Simulation summary

| Crystal | Space group | Functional | ΔH<sub>mix</sub> relative to CsRbTe (F-43m) and CsKTe (F-43m) [meV/atom] |
|---|---|---|---|
| Cs<sub>2</sub>KRbTe<sub>2</sub> | P-4m2 | vdW-DF2 | 0.665 |